First-principles data

ZnBa2O3 (No. 62) was studied in r²SCAN, where its lowest q = 0 optical phonon frequency ν_opt (minus sign if imaginary) equals 49.50 1/cm.

Within r²SCAN, B3N2As (No. 156) (under 8 GPa) is found to have an e-ph resistivity at 300 K (I ∥ ab) of 18.68 μΩ·cm, a 300 K lattice-scattering resistivity along c of 33.26 μΩ·cm, an electron-phonon coupling parameter of 0.306 and an average distance an electron travels between collisions at 300 K of 14.89 nm.

Y2C3N6 (No. 12) was studied in MN12-SX, where its computed lowest direct bandgap equals 3.559 eV.

Within MACE-MPA-0+D3(BJ) (machine-learned potential), gallium oxychloride (No. 59) is found to have a cell volume per atom of 16.5 A^3/atom.

Within r²SCAN, HgZn4Te3S2 (P1) is found to have a bulk modulus B_0 of 56 GPa.

Within r²SCAN, Zn2SrTeO6 (No. 148) (remark: without LO-TO splitting) is found to have a highest optical phonon frequency at Γ of 685 1/cm.

TiPdIn (P63/mmc) was studied in LAK, where its DOS within ~0.2 eV of E_F equals 0.746 states/eV per atom.

Within r2SCAN+D4, Mg2C3 (C2/m) (+1.2% uniaxial strain along [001]) is found to have an energy difference ΔE with respect to the unstrained lattice of 0.391 meV per atom and a uniaxial stress (+ tensile, − compressive) of 0.980 GPa.

Cd7S4TeSe2 (No. 8) was studied in HSE, where its enthalpy of formation equals -0.74 eV per atom.

Within GGA-PBEsol, SnCdMg2S4 (No. 160) is found to have an elastic Debye temperature θ_D of 360.7 K.

Within optB88-vdW, SrCaPt2Ga (Imm2) (-1.5% biaxial strain in the (010) plane, other dimensions held) is found to have a DOS within ~0.2 eV of E_F of 0.392 states/eV per atom.

Within HISS, Ge2C (No. 119) (remark: doubtful) is found to have a computed lowest direct bandgap of 0.821 eV.

Within MACE-MPA-0 (machine-learned potential), Y2BC3 (No. 44) (remark: doubtful: the cell and its end members may not have kept one structure) is found to have a ΔH_mix relative to YB2 (P6/mmm) and YC2 (P6/mmm) of 179.7 meV per atom.

Within MS1, KRbAl2O4 (I-4) is found to have a harmonic average of the effective mass of holes over crystal directions of 2.010 m₀ and a ΔH_mix relative to RbAlO2 (I-42d) and KAlO2 (I-42d) of 4.885 meV per atom.

LuScS2O6ClF (Pm) was studied in r²SCAN (remark: doubtful), where its harmonic average of the effective mass of holes over crystal directions equals 3.119 m₀.

AlCuSiO4 (No. 74) was studied in HSE, where its computed E_g equals 2.23 eV.